The Mössbauer hyperfine parameters of 121Sb in monoclinic Ba12Sb5P2 (C2/m, #12) was studied in r2SCAN+rVV10, where its ⟨δ⟩ relative to InSb equals 1.03 mm/s.
Mn6FePt (P4/mmm) was studied in r2SCAN, where its ε_2 at 0.5 eV excluding the intraband (Drude) term equals 31, its ε_2 at 0.75 eV excluding the intraband (Drude) term equals 30, its ε_2 at 1 eV excluding the intraband (Drude) term equals 26, its ε_2 at 1.25 eV excluding the intraband (Drude) term equals 26, its ε_2 at 1.5 eV excluding the intraband (Drude) term equals 27 and its ε_2 at 2 eV excluding the intraband (Drude) term equals 21.
tetragonal La2Rh2Sb (P4/mbm, #127) was studied in r2SCAN, where its avg. Im ε_inter for λ from 800 to 2500 nm equals 31.
trigonal Nb3TeCl7 (P-3m1, #164) was studied in HSE06, where its computed E_g equals 1.57 eV.
Within r2SCAN+U+rVV10 shifted to the HSE06 gap, trigonal Mn2IBr3 (P-3m1, #164) is found to have a lowest photon energy with direct absorption coefficient α_dir ≥ 1 μm⁻¹ of 4.38 eV, a computed optical absorption onset relative to E_g of 0.77 eV, a lowest photon energy with direct absorption coefficient α_dir ≥ 10 μm⁻¹ of 4.98 eV, an α_direct at λ = 589 nm of 0.00 per μm and an ideal PCE at 0.5 μm absorber thickness (direct transitions only) of 0.0 %.
Within r2SCAN, La5AuGe3 (P-62m) is found to have a total DOS at the Fermi energy calculated with SOC of 0.53 per eV per atom.
tetragonal Ca2Rh5B2Sb (P4/mbm, #127) was studied in r2SCAN, where its stiffness matrix element C11 equals 239 GPa, its stiffness matrix element C12 equals 111 GPa, its stiffness matrix element C13 equals 133 GPa, its stiffness matrix element C33 equals 193 GPa, its stiffness matrix element C44 equals 70.7 GPa and its stiffness matrix element C66 equals 75.2 GPa.
tetragonal Pt4B (I4_1/amd, #141) was studied in r2SCAN, where its ε_2 at 0.5 eV excluding the intraband (Drude) term equals 103, its ε_2 at 0.75 eV excluding the intraband (Drude) term equals 61, its ε_2 at 1 eV excluding the intraband (Drude) term equals 33, its ε_2 at 1.25 eV excluding the intraband (Drude) term equals 23, its ε_2 at 1.5 eV excluding the intraband (Drude) term equals 20 and its ε_2 at 2 eV excluding the intraband (Drude) term equals 15.
Within r2SCAN+rVV10, tetragonal Tl2CdI2Cl2 (I4/mmm, #139) is found to have a mean Bader atomic volume of thallium of 32.0 Å^3, a mean Bader atomic volume of cadmium of 15.8 Å^3, a mean Bader atomic volume of iodine of 48.9 Å^3 and a mean Bader atomic volume of chlorine of 26.8 Å^3.
monoclinic Sc2Hf3TiN6 (C2/m, #12) was studied in r2SCAN, where its stiffness matrix element C46 equals -5.7 GPa.
Na2CaAsF (P4/mmm) was studied in r2SCAN, where its mean atomic volume equals 19.0 Å³ per atom.
tetragonal NbRuRhGa (I-4m2, #119) was studied in r2SCAN (remark: metallic, and in good metals electrons carry most of the heat), where its K/G equals 2.56, its longitudinal elastic wave velocity (v_l) equals 5.91 km s⁻¹, its shear sound velocity equals 2.99 km s⁻¹, its Debye-averaged speed of sound equals 3.36 km s⁻¹, its Debye temperature (Θ_D) equals 408 K and its κ_L,min equals 1.1 W m-1 K-1.
Within r2SCAN, monoclinic Ba2Y2Zn8O13 (Cm, #8) is found to have a density-of-states mass of conduction electrons of 0.42 m_0, an effective density of states in the conduction band at 300 K of 6.9e+18 per cm³, an energy difference between the first and second conduction bands of 1.40 eV, a m_h of 2.2 m_0, a hole density-of-states effective mass of 2.4 m_0 and an effective density of states for holes at T = 300 K of 9.3e+19 per cm³.
rhombohedral Tl2MgHfO6 (R3, #146) was studied in r2SCAN, where its first-neighbor distance r(Hf–O) equals 2.05 Å, its first-neighbor distance r(Mg–O) equals 2.09 Å and its first-neighbor distance r(Tl–O) equals 2.17 Å.
Within r2SCAN shifted to the HSE06 gap, cubic LiNpF6 (Fm-3m, #225) is found to have a n_∞ of 1.48, a high-frequency dielectric constant of 2.19, a real part of the complex refractive index at 589 nm of 1.49, an Abbe coefficient of 47, a lowest photon energy with direct absorption coefficient α_dir ≥ 1 μm⁻¹ of 3.92 eV and a computed optical absorption onset relative to E_g of 0.48 eV.
Within r2SCAN+U, VAsO2Br (P21/m) is found to have an electron m* at 4° relative to the a–b plane normal of 1.2 m_0, a m_e*[010] of 1.5 m_0 and an effective electron mass at 4° to the a direction of 2.2 m_0.